Simulation summary

According to transition-state theory on HSE06-D3(BJ)//r2SCAN+rVV10, the reaction O-H* + GaCl3 → O-GaCl2* + HCl on amorphous SiO2 with 4.1 OH/nm² (1.45 nm² periodic slab, gas held at 10 Pa) (remark: not checked against measurements; one patch of a glass that a learned potential made; the reference surface relaxed to a lower form; the slab has a lower form) has a −k_B d ln k_des/d(1/T) of the gaseous product at 250 °C of 0.27 eV and a decadic logarithm of the rate constant for release of the gaseous product from the surface in s⁻¹ at 250 °C of 12.9.
At the transition-state theory on optB88-vdW//r2SCAN+rVV10 level, the reaction N-H* + Si3H8 → N-SiH2(SiH3)* + SiH4 on amorphous Si3N4 with 4.3 NH2 and 4.3 NH per nm² (1.16 nm² cell, gas at 10 Pa) (remark: not checked against measurements; its edge-sharing tetrahedra may be unusually reactive; one patch of a glass that a learned potential made; other bonds change too; the slab has a lower form) shows a −k_B d ln k_des/d(1/T) of the gaseous product at 250 °C of 0.27 eV and a decadic logarithm of the rate constant for release of the gaseous product from the surface in s⁻¹ at 250 °C of 12.1.
According to transition-state theory on rev-vdW-DF2//r2SCAN+rVV10, the reaction C5H9O2* + H2 → tBuCOOH + H* at a full inhibitor layer of pivalic acid (bound by tBuCOOH + OH* → C5H9O2* + H2O; 3.6 per nm²) on amorphous Al2O3 with 7.2 OH/nm² (1.11 nm² periodic slab, gas held at 10 Pa) (remark: r2SCAN+rVV10 missed its lab check on layers' densities and losses; one patch of a glass that a learned potential made; the slab has a lower form) has a −k_B d ln k_des/d(1/T) of the gaseous product at 250 °C of 0.97 eV and a decadic logarithm of the rate constant for release of the gaseous product from the surface in s⁻¹ at 250 °C of 9.9.
At the transition-state theory on HSE06-D3(BJ)//r2SCAN+rVV10 level, the reaction O-H* + Hf(OtBu)4 → O-Hf(OtBu)3* + tBuOH (Hf(OtBu)4 = tetrakis(tert-butoxo)hafnium) at a full inhibitor layer of butylphosphonic acid (bound by BuPO3H2 + OH* → PC4H10O3* + H2O; 3.3 per nm²), less one molecule per cell, on amorphous HfO2 with 6.7 OH/nm² (1.19 nm² periodic slab, gas held at 10 Pa) (remark: not checked against measurements; a surface atom is drawn up, over an unknown barrier; one patch of a glass that a learned potential made; the separated products may be too high; with estimated vibrations) shows a −k_B d ln k_des/d(1/T) of the gaseous product at 250 °C of 0.83 eV and a decadic logarithm of the rate constant for release of the gaseous product from the surface in s⁻¹ at 250 °C of 11.1.